Simulation summary

Crystal	Space group	Case	Theory	Remark	Result
monoclinic HfO2	P21/c	Al on Hf's site next to interstitial Cu, charge +3, spin 1/2, about C1 symmetry, nucleus: O with 3 Hf at 2.05 to 2.14 Å, 2.53 Å from the atom with the most spin	PBEsol on HSE06 geometries	-	a$_{iso}$(¹⁷O) -13.3 MHz; ¹⁷O anisotropic HFCC A$_{aniso}$ (A∥ = A$_{iso}$ + 2A_aniso) -24.8 MHz; ¹⁷O quadrupole coupling constant -1.88 MHz; spin-up minus spin-down electron count in the atom's Voronoi cell 0.159 electrons
alpha-Al2O3	R-3c	Ga on Al's site next to La on Al's site, charge +2, spin 1, about C1 symmetry, nucleus: O with 4 Al at 1.85 to 2.00 Å, 2.51 Å from the atom with the most spin	r²SCAN on HSE06 geometries	in a test radical the isotropic part was over 25% off the all-electron value	a$_{iso}$(¹⁷O) -5.28 MHz; ¹⁷O anisotropic HFCC A$_{aniso}$ (A∥ = A$_{iso}$ + 2A_aniso) -5.96 MHz